Computed values

optB88-vdW//r2SCAN+rVV10 run on clean Mo(110) surface, reaction Mo(CO)6 → Mo(CO)5* + CO* at a full inhibitor layer of (dimethylamino)trimethylsilane (bound by SiMe3(NMe2) → SiC5H14N* + ½ H2; 2.0 per nm²), less one molecule per cell,, surface cell area 1.54 nm² (remark: not checked against measurements) finished: final-state energy with products adsorbed, relative to reactants at infinite separation = -5.32 eV
r2SCAN+rVV10//rev-vdW-DF2 run on CH₃CH* dissociation into CH₃* and CH* on Co(0001) (remark: not checked against measurements) finished: ΔrE for separately adsorbed species = -0.08 eV
rev-vdW-DF2//r2SCAN+rVV10 run on Si₀.₅Ge₀.₅(100)-2×1 with one Cl saturating the dangling bond of each dimer atom, etch step (*Si)GeCl3 → *SiCl + GeCl2(g) (GeCl2 leaving; once the site has reacted with 2 HCl), site: Ge, initial bonds (Å): Cl 2.15, Cl 2.16, Cl 2.16, Si 2.45, bonds broken: 2.16 and 2.45 Å, cell area: 1.22 nm² (remark: not checked against measurements; includes the strain of a crowded layer; may include the relief of strain in an etched pit; one random arrangement of the alloy) finished: reaction energy (to the adsorbed products, before desorption) = -0.37 eV
rev-vdW-DF2 run on formation of cyclo[CCHCH(O)CHCH]* and H* from cyclo[CH(O)CHCHCHCH]* on the W(110) facet (remark: not checked against measurements) finished: ΔrE for separately adsorbed species = -0.18 eV